Q: What does DFT-LDA give for YCo2B2 [I4/mmm, No. 139]?
A: The density of states within about 0.4 eV of the Fermi energy is 0.381 states/eV per atom.

Task: estimate the DFT (PBEsol) result for a neutral Si vacancy (V_Si) (4-fold site) in Si2CGe [P3m1, No. 156] (36-atom cell).
Answer: density of states within about 0.4 eV of the Fermi energy 0.175 states/eV per atom

Task: estimate the DFT (PBEsol) result for a neutral Si vacancy (V_Si) (next to 5 Si and 5 W) in TaW2Si6 [C2/m, No. 12] (27-atom cell).
Answer: density of states within about 0.4 eV of the Fermi energy 0.335 states/eV per atom

Task: estimate the r2SCAN meta-GGA result for W substituting for Nb (6-fold site) in Ti2NbAlC2 [P3m1] (1 in 8).
Answer: density of states within about 0.4 eV of the Fermi energy 0.308 states/eV per atom

Task: estimate the r2SCAN meta-GGA result for Si substituting for Sb (Si_Sb) in aurostibite (AuSb2) (1 in 16).
Answer: density of states within about 0.4 eV of the Fermi energy 0.392 states/eV per atom

Task: estimate the DFT (PBE) result for VMoCo4 [C2/m].
Answer: density of states within about 0.4 eV of the Fermi energy 1.346 states/eV per atom, near-E_F spin polarization -33.93 % and highest spin magnetic moment among all atomic sites 0.936 μB

Task: estimate the revPBE result for a nanosheet of Hf3TaSSe7 (remark: doubtful).
Answer: density of states within about 0.4 eV of the Fermi energy 0.305 states/eV per atom

Q: What does RPBE give for ordered Hf0.5Ti0.5Ta2NbC4 [P-1, No. 2]?
A: The density of states within about 0.4 eV of the Fermi energy is 0.321 states/eV per atom.